DFT results

[rev-vdW-DF2] Al solute at the Ir(111)∥BLG coincidence-lattice interface, solute coverage of one atom per 0.83 nm², surface unit cells matched 13:16, relative rotation 13.9°, -0.5% and -0.5% strain on graphene (remark: the same calculation in r2SCAN missed its lab check; an idealized interface, with no sites tried inside the graphene): Rice-Wang change in the work of separation per solute atom (negative if embrittling) (solute on the Ir fracture surface) = -0.06 eV
[RPBE] Al replacing Si at the coincidence-lattice interface between Si-terminated CoSi₂(111) and N-terminated TaN(0001) in the WC structure, 0.86 nm² of interface per solute atom, surface cell ratio 7:12, relative rotation 10.9°, residual TaN strain -2.2% / -2.2% (remark: the same calculation in r2SCAN missed its lab check; an idealized interface, with no sites tried inside the TaN; a lower structure may exist; the clean interface may be only metastable; the conductor would break within itself first; the fracture surfaces are metastable): Rice-Wang change in the work of separation per solute atom (negative if embrittling) (solute on the TaN fracture surface) = 0.05 eV
[DFT-PBEsol] Ti substituting for Ni at the Σ11 (113)[1-10] symmetric tilt grain boundary in fluorite NiSi2, one solute atom per 0.72 nm² (remark: not checked against measurements; the cut leaves faces that lie above the crystal's plain ones): Rice-Wang change in the work of separation per solute atom (negative if embrittling) (solute left where the cleavage finds it) = 0.15 eV
[RPBE] nickel at the coincidence-lattice interface of molybdenum (110) with the nitrogen-terminated (111) face of TiN, 0.98 nm² of interface per solute atom, surface cell ratio 14:13, relative rotation 0.8°, residual TiN strain 0.2% / -2.7% (remark: the same calculation in r2SCAN missed its lab check; an idealized interface, with no sites tried inside the TiN; the fracture surfaces are metastable): Rice-Wang change in the work of separation per solute atom (negative if embrittling) (solute on the TiN fracture surface) = -0.28 eV
[DFT-r2SCAN] Ti on a Ru site at the Σ7 (321)[1̄11] symmetric tilt grain boundary of CsCl-structured RuAl, one segregated atom for every 1.00 nm² of boundary (remark: not checked against measurements; the host has moments that may be an artifact): Rice-Wang change in the work of separation per solute atom (negative if embrittling) (solute left where the cleavage finds it) = 0.13 eV, change in the work of separation per area (solute left where the cleavage finds it) = 0.02 J/m², free-surface segregation energy from a substitutional site in bulk RuAl (negative if bound) (solute left where the cleavage finds it) = -0.47 eV
[DFT-PBEsol] Ge at the Σ5 (210)[001] symmetric tilt grain boundary in fcc Rh, one solute atom per 0.81 nm² (remark: only its sign in r2SCAN was checked against measurements): Rice-Wang change in the work of separation per solute atom (negative if embrittling) (solute at its most stable site on either fracture surface) = -0.85 eV
[RPBE] N at the coincidence interface of Ru(0001) with β-Si₃N₄(0001), 1.58 nm² of interface per solute atom, surface cell ratio 25:3, relative rotation 30°, residual Si₃N₄ strain 2.6% / 2.6% (remark: the same calculation in r2SCAN missed its lab check; an idealized interface, with no sites tried inside the Si3N4; the fracture surfaces are metastable; includes a transfer of charge that parted faces wouldn't have): Rice-Wang change in the work of separation per solute atom (negative if embrittling) (solute on the Si3N4 fracture surface) = 1.26 eV
[DFT-r2SCAN] Mg at the coincidence interface of Mo(110) with bcc Ta(110), one solute atom per 0.63 nm², matched at 9:8 surface cells, rotated by 19.5°, Ta strained by 1.1% and 1.1% (remark: this method missed its lab check; an idealized interface, with no sites tried inside the Ta; an atom of the conductor has entered the other material): Rice-Wang change in the work of separation per solute atom (negative if embrittling) (solute on the Ta fracture surface) = -1.32 eV, change in the work of separation per area (solute on the Ta fracture surface) = -0.33 J/m²
[RPBE] As-for-Si substitution at the CSL interface of B20 CoSi(001) and TiN(111) (N-terminated), 1.15 nm² of interface per solute atom, surface cell ratio 6:15, relative rotation 0°, residual TiN strain 1.5% / -2.4% (remark: the same calculation in r2SCAN missed its lab check; an idealized interface, with no sites tried inside the TiN; the host has moments that may be an artifact; the interface was relaxed in a higher electronic state): Rice-Wang change in the work of separation per solute atom (negative if embrittling) (solute on the CoSi fracture surface) = -0.96 eV
[DFT-PBEsol] Pd at the Σ19(331)[11̄0] STGB in fcc Cu, one segregated atom for every 1.11 nm² of boundary (remark: only its sign in r2SCAN was checked against measurements): Rice-Wang change in the work of separation per solute atom (negative if embrittling) (solute at its most stable site on either fracture surface) = 0.14 eV
[DFT-PBEsol] Cu(111)/Si-terminated 3C-SiC(111) coincidence interface containing Ge, 0.72 nm² of interface per solute atom, surface cell ratio 13:9, relative rotation 13.9°, residual SiC strain -1.4% / -1.4% (remark: the same calculation in r2SCAN missed its lab check; an idealized interface, with no sites tried inside the SiC; the conductor would break within itself first): Rice-Wang change in the work of separation per solute atom (negative if embrittling) (solute on the Cu fracture surface) = -0.43 eV
[DFT-PBEsol] Ti replacing Mo at the coincidence interface between tetragonal MoSi₂ (110) and body-centred cubic Ta (110), solute coverage 1 atom per 1.06 nm², 3:7 coincidence cell, 24.7° rotation, Ta strained 1.4% and -3.1% (remark: the same calculation in r2SCAN missed its lab check; an idealized interface, with no sites tried inside the Ta; the conductor would break within itself first): Rice-Wang change in the work of separation per solute atom (negative if embrittling) (solute on the MoSi2 fracture surface) = -0.49 eV
[RPBE] W-for-Ti substitutional defect at the coincidence heterointerface between C54 TiSi₂(001) and Ta-terminated WC-type TaN(0001), 1 solute per 1.38 nm², 7:19 surface-cell coincidence, twist 4.2°, TaN strain -1.2% and -1.8%, axes set so that a < b < c (remark: the same calculation in r2SCAN missed its lab check; an idealized interface, with no sites tried inside the TaN; the conductor would break within itself first): Rice-Wang change in the work of separation per solute atom (negative if embrittling) (solute on the TiSi2 fracture surface) = 0.22 eV
[DFT-r2SCAN] Zn substituting for Ni at the Σ3 (111)[1-10] symmetric tilt grain boundary in CsCl-type NiAl, one solute atom per 0.57 nm² (remark: not checked against measurements; the fracture surfaces are metastable): Rice-Wang change in the work of separation per solute atom (negative if embrittling) (solute left where the cleavage finds it) = -0.88 eV, change in the work of separation per area (solute left where the cleavage finds it) = -0.25 J/m², free-surface segregation energy from a substitutional site in bulk NiAl (negative if bound) (solute left where the cleavage finds it) = -1.40 eV
[DFT-r2SCAN] substitutional P at an Al site of the coincidence interface joining Al-terminated θ-phase CuAl₂(001) to N-terminated WC-structured TaN(0001), 1.08 nm² of interface per solute atom, surface cell ratio 3:15, relative rotation 15°, residual TaN strain 0.1% / -3.7% (remark: this method missed its lab check; an idealized interface, with no sites tried inside the TaN; may depend strongly on the coverage; the conductor would break within itself first; the fracture surfaces are metastable): Rice-Wang change in the work of separation per solute atom (negative if embrittling) (solute on the CuAl2 fracture surface) = -1.08 eV, change in the work of separation per area (solute on the CuAl2 fracture surface) = -0.16 J/m²
[DFT-r2SCAN] Mo replacing Al at the Σ3 (112) symmetric tilt boundary about [11̄0] in Cu3Au-type Al₃Sc, one segregated atom for every 1.64 nm² of boundary (remark: not checked against measurements; the host has moments that may be an artifact; the cut leaves faces that lie above the crystal's plain ones): Rice-Wang change in the work of separation per solute atom (negative if embrittling) (solute at its most stable site on either fracture surface) = 0.50 eV, change in the work of separation per area (solute at its most stable site on either fracture surface) = 0.05 J/m², free-surface segregation energy from a substitutional site in bulk Al3Sc (negative if bound) (solute at its most stable site on either fracture surface) = -0.32 eV